First-principles data

We ran HSE06 on Sr3Ta2O7 in I4/mmm and found that its ρ is 7.35 g/cm³ and its energy above the convex hull of competing phases is 117 meV atom⁻¹. When NaGdCl4 in P-1 is calculated with r2SCAN, the ρ is 3.47 g/cm³, the energy above the convex hull of competing phases is -3 meV atom⁻¹ and the energy of cohesion is 4.15 eV per atom. When Sc5Sn4 in Pnma is calculated with r2SCAN, the ρ is 5.44 g/cm³, the energy above the convex hull of competing phases is 3 meV atom⁻¹, the energy of cohesion is 4.42 eV per atom and the N(EF) is 0.50 per eV per atom. We ran r2SCAN on trirutile-type Bi2MgO6 (nonmagnetic calculation) and found that its ρ is 7.81 g/cm³ and its energy of cohesion is 3.98 eV per atom. We ran r2SCAN on kappa-phase Hf9Mo4S and found that its ρ is 12.15 g/cm³, its energy above the convex hull of competing phases is 8 meV atom⁻¹, its energy of cohesion is 6.22 eV per atom and its N(EF) is 0.69 per eV per atom. When BaCo3(P2O7)2 in P2_1/c is calculated with r2SCAN+U, the ρ is 4.13 g/cm³ and the energy above the convex hull of competing phases is -7 meV atom⁻¹. When O-phase Ti2NbAl is calculated with r2SCAN, the ρ is 5.34 g/cm³, the energy above the convex hull of competing phases is -11 meV atom⁻¹, the energy of cohesion is 5.14 eV per atom and the N(EF) is 0.71 per eV per atom. When Ta11O2 in P1 is calculated with r2SCAN, the ρ is 16.05 g/cm³, the energy above the convex hull of competing phases is 67 meV atom⁻¹, the energy of cohesion is 7.78 eV per atom and the N(EF) is 0.60 per eV per atom. When Ag8V7ReF48 in R-3 is calculated with r2SCAN, the ρ is 4.28 g/cm³, the energy above the convex hull of competing phases is 1 meV atom⁻¹ and the energy of cohesion is 4.14 eV per atom. When YPdAu2 in Pmmn is calculated with r2SCAN, the ρ is 13.00 g/cm³, the energy above the convex hull of competing phases is 3 meV atom⁻¹, the energy of cohesion is 4.58 eV per atom and the N(EF) is 0.34 per eV per atom. When La2IrO6 in P212121 is calculated with r2SCAN, the ρ is 7.11 g/cm³, the energy above the convex hull of competing phases is 15 meV atom⁻¹ and the energy of cohesion is 6.02 eV per atom. We ran r2SCAN on MnFe15P64 in C2 and found that its ρ is 4.23 g/cm³, its energy above the convex hull of competing phases is 32 meV atom⁻¹ and its energy of cohesion is 3.94 eV per atom. When Ba3Zn2Ga in C2/c is calculated with r2SCAN, the ρ is 4.92 g/cm³, the energy above the convex hull of competing phases is 4 meV atom⁻¹, the energy of cohesion is 2.27 eV per atom and the N(EF) is 0.66 per eV per atom. We ran r2SCAN on GdLu3S6 in P2_1/m and found that its ρ is 6.54 g/cm³, its energy above the convex hull of competing phases is 3 meV atom⁻¹ and its energy of cohesion is 5.81 eV per atom. When La3Nb2N6 in I4/mmm is calculated with r2SCAN, the ρ is 6.81 g/cm³, the energy above the convex hull of competing phases is -208 meV atom⁻¹, the energy of cohesion is 6.41 eV per atom and the N(EF) is 0.17 per eV per atom. We ran r2SCAN on Fe47NiGe16 in I4/mmm and found that its ρ is 8.12 g/cm³, its energy above the convex hull of competing phases is 5 meV atom⁻¹, its energy of cohesion is 4.54 eV per atom and its N(EF) is 0.37 per eV per atom. As measured, Pb2VO2(SeO3)2Cl (monoclinic) has a density of 5.926 g/cm³ (calculated from X-ray cell). We ran r2SCAN on Pb2VO2(SeO3)2Cl in P21 and found that its ρ is 5.88 g/cm³, its energy above the convex hull of competing phases is -3 meV atom⁻¹ and its energy of cohesion is 4.28 eV per atom. In experiments on NbO (Pm-3m), the density is 7.3 g/cm³ (X-ray) and the cohesive energy is 7.3 eV per atom (heat of atomization of crystalline solid). We ran r2SCAN on NbO in Pm-3m and found that its ρ is 7.23 g/cm³, its energy above the convex hull of competing phases is -51 meV atom⁻¹, its energy of cohesion is 6.85 eV per atom and its N(EF) is 0.35 per eV per atom. When TmMoO4 in P2/c (no spin) is calculated with r2SCAN, the ρ is 7.83 g/cm³ and the N(EF) is 0.437 per eV per atom. When BaBi2O4 in C2/m is calculated with r2SCAN+rVV10, the ρ is 7.78 g/cm³, the energy above the convex hull of competing phases is -11 meV atom⁻¹ and the energy of cohesion is 4.52 eV per atom. We ran r2SCAN on La3Co2Al3 in Cmcm and found that its ρ is 5.80 g/cm³, its energy above the convex hull of competing phases is 118 meV atom⁻¹, its energy of cohesion is 4.28 eV per atom and its N(EF) is 0.55 per eV per atom. We ran r2SCAN on Ni2Pt3 in I4/mmm and found that its ρ is 17.19 g/cm³, its energy above the convex hull of competing phases is 3 meV atom⁻¹, its energy of cohesion is 5.39 eV per atom and its N(EF) is 0.89 per eV per atom. When Ba2ScIrO6 in Fm-3m is calculated with r2SCAN, the ρ is 7.47 g/cm³, the energy above the convex hull of competing phases is -76 meV atom⁻¹, the energy of cohesion is 5.87 eV per atom and the N(EF) is 0.28 per eV per atom. When Sc5AsSe4 in Immm is calculated with PBEsol, the ρ is 5.20 g/cm³, the energy above the convex hull of competing phases is 22 meV atom⁻¹ and the N(EF) is 0.53 per eV per atom. In the lab, BeSiN2 (wurtzite, P63mc) shows a density of 3.24 g/cm³ (X-ray density). When chalcopyrite BeSiN2 is calculated with r2SCAN, the ρ is 3.25 g/cm³, the energy above the convex hull of competing phases is -141 meV atom⁻¹ and the energy of cohesion is 5.91 eV per atom. When Ca6Pd5 in C2/m is calculated with r2SCAN, the ρ is 4.59 g/cm³, the energy above the convex hull of competing phases is 49 meV atom⁻¹, the energy of cohesion is 3.60 eV per atom and the N(EF) is 0.31 per eV per atom. We ran r2SCAN on Nd4CuTe3 in Pm-3m and found that its ρ is 6.84 g/cm³, its energy above the convex hull of competing phases is 99 meV atom⁻¹ and its N(EF) is 0.77 per eV per atom. When ZrVN in P4/nmm is calculated with r2SCAN, the ρ is 6.78 g/cm³, the energy above the convex hull of competing phases is -55 meV atom⁻¹, the energy of cohesion is 6.39 eV per atom and the N(EF) is 0.35 per eV per atom. We ran r2SCAN on Y7HfPd8Bi8 in F-43m and found that its ρ is 9.33 g/cm³, its energy above the convex hull of competing phases is 26 meV atom⁻¹, its energy of cohesion is 4.56 eV per atom and its N(EF) is 0.25 per eV per atom. We ran r2SCAN on YCu6In6 in Immm and found that its ρ is 8.50 g/cm³, its energy above the convex hull of competing phases is -3 meV atom⁻¹, its energy of cohesion is 3.42 eV per atom and its N(EF) is 0.22 per eV per atom. We ran r2SCAN+U on CrSO4·3H2O in Cc and found that its ρ is 2.41 g/cm³ and its energy above the convex hull of competing phases is 62 meV atom⁻¹. We ran r2SCAN on NaFeN in P6_3mc and found that its ρ is 3.61 g/cm³, its energy above the convex hull of competing phases is 70 meV atom⁻¹ and its energy of cohesion is 3.66 eV per atom.